DFT results

We ran r2SCAN+rVV10 + harmonic transition-state theory on rescaled r2SCAN geometries and vibrations on Heᵢ migration in cubic AlIr (space group Pm3̄m) (remark: not checked against measurements; the real crystal is probably full of vacancies, unlike this ideal one; most of the impurity would be trapped at vacancies, so a measured diffusivity would be lower) and found that its common logarithm of the diffusion constant in m² s⁻¹ at 100 °C is -18.4, its common logarithm of the diffusion constant in m² s⁻¹ at 400 °C is -12.9, its common logarithm of the diffusion constant in m² s⁻¹ at 800 °C is -10.3, its diffusion E_a (local Arrhenius slope, 400 °C) is 0.91 eV and its log10 D_0 (D_0 in m²/s, T = 400 °C) is -6.0.
We ran PBEsol + harmonic transition-state theory on rescaled r2SCAN geometries and vibrations on an additional O atom in a-Ni₆₀Nb₄₀ (averaged over cells, tunneling neglected) (remark: not checked against measurements; an unconverged hop may be higher; a most stable site has a host atom moved to another place, and a lower one may have been missed; for H in metallic glasses such barriers are mostly above the measured ones; a learned potential made the glass; may be off by several orders of magnitude) and found that its decadic logarithm of the 25 °C diffusion constant in m²/s is -35.8, its decadic logarithm of the 100 °C diffusion constant in m²/s is -30.0 and its decadic logarithm of the 400 °C diffusion constant in m²/s is -19.6.
When O migration by the interstitial mechanism in Ta5N6 (space group P63/mcm) (in the fastest direction, along [001]) is calculated with r2SCAN+rVV10 + harmonic transition-state theory on rescaled r2SCAN geometries and vibrations (remark: not checked against measurements; the real crystal is probably full of vacancies, unlike this ideal one; a lower path may have been missed; most of the impurity would be trapped at vacancies, so a measured diffusivity would be lower), the common logarithm of the diffusion constant in m² s⁻¹ at 100 °C is -33.1, the common logarithm of the diffusion constant in m² s⁻¹ at 400 °C is -21.0, the common logarithm of the diffusion constant in m² s⁻¹ at 800 °C is -15.4, the diffusion E_a (local Arrhenius slope, 400 °C) is 2.01 eV and the log10 D_0 (D_0 in m²/s, T = 400 °C) is -6.0.
We ran PBEsol + harmonic transition-state theory on rescaled r2SCAN geometries and vibrations on Brᵢ migration in tetragonal Ti₂N (space group P4₂/mnm) (∥ [001], fastest axis) (remark: not checked against measurements; the small cell strains the saddle, raising its energy; one saddle of the network is mostly a move of host atoms, with an assumed prefactor; rough, as the barrier is comparable to kT) and found that its common logarithm of the diffusion constant in m² s⁻¹ at 100 °C is -8.8, its common logarithm of the diffusion constant in m² s⁻¹ at 400 °C is -8.2, its common logarithm of the diffusion constant in m² s⁻¹ at 800 °C is -8.0, its diffusion E_a (local Arrhenius slope, 400 °C) is 0.10 eV and its log10 D_0 (D_0 in m²/s, T = 400 °C) is -7.5.
We ran r2SCAN + harmonic transition-state theory on O migration by the interstitial mechanism in ZrN (space group Fm-3m) (remark: not checked against measurements; most of the impurity would be trapped at vacancies, so a measured diffusivity would be lower) and found that its common logarithm of the diffusion constant in m² s⁻¹ at 100 °C is -37.6, its common logarithm of the diffusion constant in m² s⁻¹ at 400 °C is -23.4, its common logarithm of the diffusion constant in m² s⁻¹ at 800 °C is -16.8, its diffusion E_a (local Arrhenius slope, 400 °C) is 2.36 eV and its log10 D_0 (D_0 in m²/s, T = 400 °C) is -5.7.
We ran r2SCAN + harmonic transition-state theory on Cᵢ migration in orthorhombic NiSi (space group Pnma) (∥ [100], fastest axis) (remark: not checked against measurements; one hop wasn't confirmed by a DFT saddle, so a barrier may be higher; reaching this path from the most stable site may cost more) and found that its common logarithm of the diffusion constant in m² s⁻¹ at 100 °C is -19.6, its common logarithm of the diffusion constant in m² s⁻¹ at 400 °C is -13.7, its common logarithm of the diffusion constant in m² s⁻¹ at 800 °C is -11.0, its diffusion E_a (local Arrhenius slope, 400 °C) is 0.97 eV and its log10 D_0 (D_0 in m²/s, T = 400 °C) is -6.4.
We ran r2SCAN+rVV10 + harmonic transition-state theory on rescaled r2SCAN geometries and vibrations on Bᵢ migration in hexagonal WC (space group P6̄m2) (kick-out path with B replacing C, parallel to [001], the direction of lowest diffusivity) (remark: not checked against measurements; a lower path may have been missed) and found that its common logarithm of the diffusion constant in m² s⁻¹ at 100 °C is -80.1, its common logarithm of the diffusion constant in m² s⁻¹ at 400 °C is -47.0, its common logarithm of the diffusion constant in m² s⁻¹ at 800 °C is -31.6, its diffusion E_a (local Arrhenius slope, 400 °C) is 5.50 eV and its log10 D_0 (D_0 in m²/s, T = 400 °C) is -5.8.
When Arᵢ migration in orthorhombic TiSi₂ (space group Cmcm) (kick-out path with Ar replacing Si, parallel to [010], the direction of lowest diffusivity) is calculated with PBEsol + harmonic transition-state theory on rescaled r2SCAN geometries and vibrations (remark: not checked against measurements; the lowest interstitial has a host atom off its site, which may take a high barrier to reach; the small cell strains the interstitial, raising its energy; the small cell strains the saddle, raising its energy; the barrier within one plane is at rougher settings; one saddle of the network is mostly a move of host atoms, with an assumed prefactor; one hop wasn't confirmed by a DFT saddle, so a barrier may be higher; a lower path may have been missed; most of the impurity would be trapped at vacancies, so a measured diffusivity would be lower; reaching this path from the most stable site may cost more), the common logarithm of the diffusion constant in m² s⁻¹ at 100 °C is -29.1, the common logarithm of the diffusion constant in m² s⁻¹ at 400 °C is -19.1, the common logarithm of the diffusion constant in m² s⁻¹ at 800 °C is -14.6, the diffusion E_a (local Arrhenius slope, 400 °C) is 1.65 eV and the log10 D_0 (D_0 in m²/s, T = 400 °C) is -6.8.
We ran PBEsol + harmonic transition-state theory on rescaled r2SCAN geometries and vibrations on Arᵢ migration in tetragonal Al₃Ru₂ (space group I4/mmm) (direction of minimum diffusion coefficient: [001]) (remark: not checked against measurements; the small cell strains the interstitial, raising its energy; the small cell strains the saddle, raising its energy; a lower path may have been missed; most of the impurity would be trapped at vacancies, so a measured diffusivity would be lower) and found that its common logarithm of the diffusion constant in m² s⁻¹ at 100 °C is -28.7, its common logarithm of the diffusion constant in m² s⁻¹ at 400 °C is -18.4, its common logarithm of the diffusion constant in m² s⁻¹ at 800 °C is -13.8, its diffusion E_a (local Arrhenius slope, 400 °C) is 1.68 eV and its log10 D_0 (D_0 in m²/s, T = 400 °C) is -5.9.
We ran PBEsol + harmonic transition-state theory on rescaled r2SCAN geometries and vibrations on Clᵢ migration in hexagonal ZrB₂ (space group P6/mmm) (∥ [001], fastest axis) (remark: not checked against measurements; most of the impurity would be trapped at vacancies, so a measured diffusivity would be lower) and found that its common logarithm of the diffusion constant in m² s⁻¹ at 100 °C is -19.7, its common logarithm of the diffusion constant in m² s⁻¹ at 400 °C is -13.7, its common logarithm of the diffusion constant in m² s⁻¹ at 800 °C is -10.9, its diffusion E_a (local Arrhenius slope, 400 °C) is 1.00 eV and its log10 D_0 (D_0 in m²/s, T = 400 °C) is -6.2.
We ran r2SCAN + harmonic transition-state theory on an extra Cl atom in amorphous W2C (mean over cells, no tunneling) (remark: not checked against measurements; the glass itself settled at a saddle, which makes this unsure; a most stable site has a host atom moved to another place, and a lower one may have been missed; mostly host atoms move at a saddle, so the prefactor is poor; a site's energy may be too low, if the glass itself settled; for H in metallic glasses such barriers are mostly above the measured ones; a learned potential made the glass; may be off by several orders of magnitude) and found that its decadic logarithm of the 25 °C diffusion constant in m²/s is -72.8, its decadic logarithm of the 100 °C diffusion constant in m²/s is -59.5 and its decadic logarithm of the 400 °C diffusion constant in m²/s is -36.1.
When an additional Br atom in a-Ti₃₇Al₂₇C₃₆ (averaged over cells, tunneling neglected) is calculated with PBEsol + harmonic transition-state theory on rescaled r2SCAN geometries and vibrations (remark: not checked against measurements; a most stable site has a host atom moved to another place, and a lower one may have been missed; mostly host atoms move at a saddle, so the prefactor is poor; a site's energy may be too low, if the glass itself settled; the chain of hops may not join up in DFT; the glass itself settled at a site, which makes this unsure; for H in metallic glasses such barriers are mostly above the measured ones; a learned potential made the glass; may be off by several orders of magnitude), the decadic logarithm of the 25 °C diffusion constant in m²/s is -61.5, the decadic logarithm of the 100 °C diffusion constant in m²/s is -50.6 and the decadic logarithm of the 400 °C diffusion constant in m²/s is -31.2.
When S migration by the interstitial mechanism in TaSi2 (space group P6222) (at rest S takes a site of Si and pushes that atom out, in the fastest direction, along [001]) is calculated with r2SCAN + harmonic transition-state theory (remark: not checked against measurements; one saddle of the network is mostly a move of host atoms, with an assumed prefactor; most of the impurity would be trapped at vacancies, so a measured diffusivity would be lower; reaching this path from the most stable site may cost more), the common logarithm of the diffusion constant in m² s⁻¹ at 100 °C is -17.1, the common logarithm of the diffusion constant in m² s⁻¹ at 400 °C is -12.6, the common logarithm of the diffusion constant in m² s⁻¹ at 800 °C is -10.6, the diffusion E_a (local Arrhenius slope, 400 °C) is 0.73 eV and the log10 D_0 (D_0 in m²/s, T = 400 °C) is -7.2.
We ran r2SCAN + harmonic transition-state theory on Sᵢ migration in orthorhombic IrSi (space group Pnma) (kick-out path with S replacing Si, parallel to [010], the direction of lowest diffusivity) (remark: not checked against measurements; one saddle of the network is mostly a move of host atoms, with an assumed prefactor; most of the impurity would be trapped at vacancies, so a measured diffusivity would be lower) and found that its common logarithm of the diffusion constant in m² s⁻¹ at 100 °C is -31.6, its common logarithm of the diffusion constant in m² s⁻¹ at 400 °C is -20.4, its common logarithm of the diffusion constant in m² s⁻¹ at 800 °C is -15.2, its diffusion E_a (local Arrhenius slope, 400 °C) is 1.86 eV and its log10 D_0 (D_0 in m²/s, T = 400 °C) is -6.4.
We ran r2SCAN + harmonic transition-state theory on S migration by the interstitial mechanism in WSi2 (space group I4/mmm) (in the slowest direction, along [001]) (remark: not checked against measurements; most of the impurity would be trapped at vacancies, so a measured diffusivity would be lower) and found that its common logarithm of the diffusion constant in m² s⁻¹ at 100 °C is -30.5, its common logarithm of the diffusion constant in m² s⁻¹ at 400 °C is -19.2, its common logarithm of the diffusion constant in m² s⁻¹ at 800 °C is -13.9, its diffusion E_a (local Arrhenius slope, 400 °C) is 1.88 eV and its log10 D_0 (D_0 in m²/s, T = 400 °C) is -5.1.
We ran r2SCAN + harmonic transition-state theory on Ar migration by the interstitial mechanism in RhSi (space group Pnma) (at rest Ar takes a site of Si and pushes that atom out, in the slowest direction, along [100]) (remark: not checked against measurements; the small cell strains the interstitial, raising its energy; the small cell strains the saddle, raising its energy; one saddle of the network is mostly a move of host atoms, with an assumed prefactor; a lower path may have been missed; most of the impurity would be trapped at vacancies, so a measured diffusivity would be lower) and found that its common logarithm of the diffusion constant in m² s⁻¹ at 100 °C is -29.4, its common logarithm of the diffusion constant in m² s⁻¹ at 400 °C is -19.1, its common logarithm of the diffusion constant in m² s⁻¹ at 800 °C is -14.3, its diffusion E_a (local Arrhenius slope, 400 °C) is 1.71 eV and its log10 D_0 (D_0 in m²/s, T = 400 °C) is -6.3.